Calculated properties

Task: estimate the DFT (PBEsol) result for hexagonal MnFeC (space group P63mc, No. 186).
Answer: volume 8.5 Å³ per atom

Q: What does r2SCAN+rVV10 give for BaTh2P2Se2 (space group I-4)?
A: The volume is 26.1 Å³ per atom.

Q: What does r2SCAN+rVV10 give for BiSbSe4 (space group C2/m)?
A: The volume is 27.4 Å³ per atom.

Q: What does r2SCAN meta-GGA give for tetragonal Mn4Ir3Al4 (space group P4/mmm, No. 123)?
A: The volume is 14.6 Å³ per atom.